Calculated properties

transition-state theory on ωB97M-V//r2SCAN+rVV10 run on a-SiO2 with an OH site density of 4.1 sites/nm², Si(NCO)4 adsorbed on a full inhibitor layer of (dimethylamino)trimethylsilane (bound by SiMe3(NMe2) + H* → SiC3H9* + C2H7N; 2.8 per nm²), less one molecule per cell,, 1.45 nm² supercell (remark: not checked against measurements; one patch of a glass that a learned potential made; the slab has a lower form; with estimated vibrations) finished: activation energy of non-dissociative desorption at 250 °C (Arrhenius) = 0.86 eV, log10 of the rate constant for non-dissociative desorption in s⁻¹ at 150 °C = 7.5, log10 of the rate constant for non-dissociative desorption in s⁻¹ at 250 °C = 9.5, log10 of the rate constant for non-dissociative desorption in s⁻¹ at 350 °C = 10.8